{"compound": "monoclinic CsNaZnS2", "space_group": "C2/c, No. 15", "method": "BLYP+D3(BJ)", "reciprocal of the direction-averaged inverse hole effective mass [m_e]": 0.856}